Cu2CoSe3 (Cc) by HSE06+D3 → crystallographic density D<sub>x</sub> 5.83 g/cm^3
C<sub>8</sub>MnTi<sub>7</sub> (Fm-3m, No. 225) by DFT (r2SCAN) → crystallographic density D<sub>x</sub> 5.07 g/cm^3, decomposition energy ΔE<sub>d</sub> (compound minus competing phases) 45 meV/atom, E<sub>coh</sub> 6.88 eV atom⁻¹, DOS at the Fermi level 0.11 per eV per atom
F<sub>2</sub>OTi (Imma, No. 74) by r2SCAN+rVV10 → crystallographic density D<sub>x</sub> 3.99 g/cm^3, E<sub>coh</sub> 5.86 eV atom⁻¹ [observed: F2OTi (cubic, Pm-3m): density = 3.09 g/cm³ (X-ray diffraction)]
Ga<sub>2</sub>NiSb<sub>3</sub> (R3m, No. 160) by r2SCAN+rVV10 → crystallographic density D<sub>x</sub> 6.33 g/cm^3, decomposition energy ΔE<sub>d</sub> (compound minus competing phases) 257 meV/atom, E<sub>coh</sub> 3.20 eV atom⁻¹, DOS at the Fermi level 0.38 per eV per atom
Cu<sub>3</sub>O<sub>5</sub>Sn<sub>2</sub> (P4/nmm, No. 129) by r2SCAN+rVV10 → crystallographic density D<sub>x</sub> 6.61 g/cm^3, decomposition energy ΔE<sub>d</sub> (compound minus competing phases) 333 meV/atom, E<sub>coh</sub> 4.36 eV atom⁻¹
Bi<sub>2</sub>Mo<sub>2</sub>O<sub>7</sub> (Cc, No. 9) by r2SCAN+U → crystallographic density D<sub>x</sub> 7.97 g/cm^3, decomposition energy ΔE<sub>d</sub> (compound minus competing phases) 4 meV/atom
C<sub>2</sub>ILi<sub>3</sub> (R3m, No. 160) by DFT (r2SCAN) → crystallographic density D<sub>x</sub> 2.50 g/cm^3, decomposition energy ΔE<sub>d</sub> (compound minus competing phases) 143 meV/atom, E<sub>coh</sub> 3.92 eV atom⁻¹
F<sub>7</sub>Sr<sub>2</sub>Y (P2<sub>1</sub>/c, No. 14) by DFT (r2SCAN) → crystallographic density D<sub>x</sub> 4.59 g/cm^3, decomposition energy ΔE<sub>d</sub> (compound minus competing phases) 30 meV/atom, E<sub>coh</sub> 5.71 eV atom⁻¹
AlC<sub>3</sub>Cr<sub>2</sub>Ti<sub>2</sub> MAX phase by DFT (r2SCAN) → crystallographic density D<sub>x</sub> 4.96 g/cm^3, decomposition energy ΔE<sub>d</sub> (compound minus competing phases) -2 meV/atom, DOS at the Fermi level 0.20 per eV per atom
Ga<sub>6</sub>Mn<sub>2</sub>P (Cmm2, No. 35) by DFT (r2SCAN) → crystallographic density D<sub>x</sub> 5.91 g/cm^3, decomposition energy ΔE<sub>d</sub> (compound minus competing phases) 54 meV/atom, E<sub>coh</sub> 3.18 eV atom⁻¹, DOS at the Fermi level 0.25 per eV per atom
NiPd<sub>2</sub>Zn (I4/mmm, No. 139) by DFT (r2SCAN) → crystallographic density D<sub>x</sub> 10.44 g/cm^3, decomposition energy ΔE<sub>d</sub> (compound minus competing phases) 76 meV/atom, E<sub>coh</sub> 3.86 eV atom⁻¹, DOS at the Fermi level 0.41 per eV per atom
Au<sub>2</sub>HgIn<sub>4</sub>Te<sub>8</sub> (P-42m, No. 111) by DFT (r2SCAN) → crystallographic density D<sub>x</sub> 6.50 g/cm^3, decomposition energy ΔE<sub>d</sub> (compound minus competing phases) 2 meV/atom, E<sub>coh</sub> 2.71 eV atom⁻¹
AlFeSi (P4/nmm, No. 129) by DFT (r2SCAN) → crystallographic density D<sub>x</sub> 4.69 g/cm^3, decomposition energy ΔE<sub>d</sub> (compound minus competing phases) 100 meV/atom, E<sub>coh</sub> 4.48 eV atom⁻¹, DOS at the Fermi level 0.21 per eV per atom
NiGaF5 (C2) by r2SCAN+U → crystallographic density D<sub>x</sub> 4.73 g/cm^3, decomposition energy ΔE<sub>d</sub> (compound minus competing phases) 13 meV/atom
MgNb (P-1) by DFT (r2SCAN) → crystallographic density D<sub>x</sub> 4.79 g/cm^3, decomposition energy ΔE<sub>d</sub> (compound minus competing phases) 28 meV/atom, E<sub>coh</sub> 4.04 eV atom⁻¹, DOS at the Fermi level 0.83 per eV per atom
La<sub>2</sub>LiMnO<sub>6</sub> (R-3, No. 148) by r2SCAN+U → crystallographic density D<sub>x</sub> 6.33 g/cm^3, decomposition energy ΔE<sub>d</sub> (compound minus competing phases) 52 meV/atom, DOS at the Fermi level 0.51 per eV per atom
Pd8Si (Pmmn) by DFT (r2SCAN) → crystallographic density D<sub>x</sub> 10.76 g/cm^3, decomposition energy ΔE<sub>d</sub> (compound minus competing phases) 50 meV/atom, E<sub>coh</sub> 4.39 eV atom⁻¹, DOS at the Fermi level 0.68 per eV per atom
Mn3Co2Ge5 (P3m1) by DFT (r2SCAN) → crystallographic density D<sub>x</sub> 6.65 g/cm^3, decomposition energy ΔE<sub>d</sub> (compound minus competing phases) 71 meV/atom, E<sub>coh</sub> 3.96 eV atom⁻¹, DOS at the Fermi level 0.29 per eV per atom
Na2HfS3 (C2/m) by DFT (r2SCAN) → crystallographic density D<sub>x</sub> 4.28 g/cm^3, decomposition energy ΔE<sub>d</sub> (compound minus competing phases) -182 meV/atom, E<sub>coh</sub> 4.62 eV atom⁻¹
Ni2P (P-62m) by DFT (r2SCAN) → crystallographic density D<sub>x</sub> 7.54 g/cm^3, decomposition energy ΔE<sub>d</sub> (compound minus competing phases) 33 meV/atom, E<sub>coh</sub> 4.72 eV atom⁻¹, DOS at the Fermi level 0.64 per eV per atom [observed: density = 7.331 g/cm³ (x-ray)]
Ti2VAl (Cmcm) by DFT (r2SCAN) → crystallographic density D<sub>x</sub> 4.49 g/cm^3, decomposition energy ΔE<sub>d</sub> (compound minus competing phases) 3 meV/atom, E<sub>coh</sub> 4.69 eV atom⁻¹, DOS at the Fermi level 0.56 per eV per atom
NiBBi (P-1) by r2SCAN+rVV10 → crystallographic density D<sub>x</sub> 8.85 g/cm^3, decomposition energy ΔE<sub>d</sub> (compound minus competing phases) 87 meV/atom, E<sub>coh</sub> 4.67 eV atom⁻¹, DOS at the Fermi level 0.31 per eV per atom
Be<sub>4</sub>Te<sub>5</sub>Zn (P2<sub>1</sub>, No. 4) by r2SCAN+rVV10 → crystallographic density D<sub>x</sub> 5.24 g/cm^3, decomposition energy ΔE<sub>d</sub> (compound minus competing phases) 11 meV/atom, E<sub>coh</sub> 3.44 eV atom⁻¹
Y4MnFe2GaO12 (P21/c) by DFT (r2SCAN) → crystallographic density D<sub>x</sub> 5.82 g/cm^3, decomposition energy ΔE<sub>d</sub> (compound minus competing phases) 20 meV/atom, E<sub>coh</sub> 6.20 eV atom⁻¹